DFT results

When the reaction OH(surface) + 1/2 F2(g) → F(surface) + 1/2 O2(g) + 1/2 H2(g) on Si(100)-(2×1) with one OH and one H on each dimer, all OH on the same side of the dimer row, after replacing 1.7 OH per nm² by F (1.18 nm² cell) is calculated with r²SCAN+rVV10 (remark: this method missed its lab check on metals), the cumulative average reaction energy up to this coverage, starting from zero is -0.69 eV. When an O atom (bonded to 3 Zn at 1.87 to 1.93 Å) in amorphous In-Ga-Zn oxide (In:Ga:Zn = 2:2:1) (defect-free, quenched sample 2) is calculated with r²SCAN with semicore states (remark: such values missed their lab check; a learned potential made the glass), the ¹⁷O quadrupolar coupling constant C_Q is 4.76 MHz.